Simulation summary

HISS gives a sheet of CdI2 (R-3m) (1 layer) an IP of 7.34 eV.
AM05 gives PbCdSTe(11-20) surface (#160) (8.4 Å thin film) an IP of 4.83 eV.
HSE12 predicts that the point defect Cu_Mn in a sheet of HMnCl3 (1/6 substitution) (remark: not the ground state; doubtful) has an IP of 7.74 eV.
PBEsol gives a 2D slab of ScInSb6Se8Te4 (remark: doubtful) an IP of 5.53 eV.